Calculated properties

According to SevenNet-l3i5 (machine-learned potential), Cl substituting for O in AgAlO2 (P63/mmc) (1 in 16) has a substitution energy E_sub of 2.96 eV. At the GGA-PBE level, the (100) facet of FeCoPd (I4mm) (7.0 Å film) shows a γ_surf of 1.90 J m-2.